Simulation summary

crystal  symmetry  functional  remark  KNaCu2Se2–KLiCu2Se2 mixing energy (P-3m1 endmembers as reference) [meV per atom]
Cu4K2LiNaSe4  C2/m  MACE-MPA-0 (machine-learned potential)  doubtful: the cell and its end members may not have kept one structure  20.04